Task: estimate the r2SCAN+SOC result for valence-band holes in BaB₂S₄ (Cc).
Answer: Seebeck coefficient at 300 K (doping 1e+18 per cm³) 704 μV/K, Seebeck coefficient at 300 K (doping 1e+19 per cm³) 506 μV/K, Seebeck coefficient at 300 K (doping 1e+20 per cm³) 312 μV/K and Seebeck coefficient at 300 K (doping 1e+21 per cm³) 137 μV/K

Task: estimate the r2SCAN+SOC result for electrons in Ba2Si5N8 (Pmn21).
Answer: Seebeck coefficient at 300 K (doping 1e+18 per cm³) -589 μV/K, Seebeck coefficient at 300 K (doping 1e+19 per cm³) -391 μV/K, Seebeck coefficient at 300 K (doping 1e+20 per cm³) -196 μV/K and Seebeck coefficient at 300 K (doping 1e+21 per cm³) -46 μV/K